| formula | space group | method | remark | energy of mixing ΔE$_{mix}$ (reference states: Si$_{3}$N$_{4}$ and Ge$_{3}$N$_{4}$, both in space group P63/m) [meV/atom] |
|---|---|---|---|---|
| ordered Si$_{2.5}$Ge$_{0.5}$N$_{4}$ | Pm | HSE06 | doubtful: it includes the strain energy of another functional's geometry | 10.83 |
| Si$_{2}$GeN$_{4}$ | P2$_{1}$/m | PBEsol | - | 7.102 |
| ordered Si$_{0.5}$Ge$_{2.5}$N$_{4}$ | Pm | LDA | doubtful: it includes the strain energy of another functional's geometry | 6.278 |
| ordered Si$_{1.5}$Ge$_{1.5}$N$_{4}$ | Pm | r2SCAN | - | 14.17 |